DFT results

DFT (PBE) gives TlTaO4 in Cmc21 (-0.8% biaxial strain in the (001) plane) a maximum first-shell Tl–neighbour separation r_max of 2.530 angstrom and a lattice strain Δd/d_0 of the (001) planes of 0.453 %.